DFT results

Within DFT (PBE), tetragonal perovskite PbTiO3 (under biaxial strain of +1.6% in the (001) plane) is found to have a theoretical minimum direct band gap of 1.919 eV. Within HSEsol, trigonal Al2NP (space group P3m1) is found to have a theoretical minimum direct band gap of 0.189 eV.